Computed values

crystal  symmetry  system  functional  remark  result
cubic titanium nitride  Fm-3m  substitutional Cr on the Ti site at the coherent (111) twin boundary with the mirror plane on the cation layer  PBEsol on r²SCAN geometries  not checked against measurements; this method finds another magnetic state  segregation energy (on the site nearest the fault plane, negative if bound) 0.124 eV; segregation energy (on the lowest site near the fault, negative if bound) -0.012 eV
Ba- and Ta-codoped o-Hf0.5Zr0.5O2 (Pca2₁), Ba at 6.25% and Ta at 12.5% of the cation sublattice  -  zero external stress, one Hf13Zr13Ta4Ba2O64 SQS supercell, one domain, index 1 for the long axis and 3 for the polar axis, pointing along P relative to fluorite  r2SCAN  not checked against measurements  elastic constant C44 84 GPa; elastic constant C55 71 GPa; elastic constant C66 102 GPa
silicon  -  pair made of an aluminum substitutional and a gold substitutional, spin state with total moment 1 μB for defect charge -1 and 0 μB for defect charge -2  r2SCAN  one charge would lose its carrier to a band; such values missed their lab check  relaxation energy (charge -1, from the geometry of charge -2) 0.08 eV; Huang Rhys factor (charge -1, from the geometry of charge -2) 5.4; effective phonon energy (charge -1, along the -1/-2 configuration coordinate) 15 meV; relaxation energy (charge -2, from the geometry of charge -1) 0.11 eV; Huang Rhys factor (charge -2, from the geometry of charge -1) 7.4; effective phonon energy (charge -2, along the -1/-2 configuration coordinate) 15 meV
bare W(110) slab  -  reaction hexyne → C6H9* + H* (by C-H scission; hexyne = 3-hexyne), surface cell area 1.13 nm²  r²SCAN+rVV10  -  Bader charge of the reacting W atom at the transition state 0.47 e; Bader charge of the reacting C atom at the transition state -0.07 e; Bader charge of the reacting H atom at the transition state -0.21 e
gas-phase dissociation GeCl3(SMe) → GeCl2(SMe) + Cl  -  -  B2GP-PLYP-D3(BJ)//ωB97X-D3(BJ)  not checked against measurements  bond dissociation energy at 0 K 3.77 eV
SnCl2I⁺ + Cl dissociation pathway of isolated SnCl3I⁺  -  -  ωB97M-V//ωB97X-D3(BJ)  not checked against measurements  dissociation energy at 0 K 1.95 eV
bare Mo(110) versus amorphous SiO2 with 4.1 OH per nm²  -  initial uptake of triethylaluminium with no inhibitor, precursor at 10 Pa  transition-state theory on r²SCAN+rVV10 (no better than guessing on published processes)  this method missed its lab check on sticking probabilities; first steps on ideal surfaces, not a film's selectivity; one patch of a glass that a learned potential made; the slab has a lower form; this approach missed its lab check on selectivity; uptake on Mo(110) may be too high  log10 of the uptake rate on Mo(110) over that on SiO2 (150 °C) 0.0; log10 of the uptake rate on Mo(110) over that on SiO2 (250 °C) 0.0; log10 of the uptake rate on Mo(110) over that on SiO2 (350 °C) 0.0
Si2N2O  Cmc21  Al on Si's site next to a vacancy of O, charge 0, spin 1/2, about C1 symmetry, nucleus: Al with 3 N at 1.79 to 1.80 Å, part of the defect, 3.14 Å from the atom with the most spin  HSE06  this charge is never the stable one; the isotropic part lacks core polarization  principal ²⁷Al hyperfine value (smallest in size) 54.4 MHz; principal ²⁷Al hyperfine value (middle in size) 54.6 MHz; principal ²⁷Al hyperfine value (largest in size) 90.7 MHz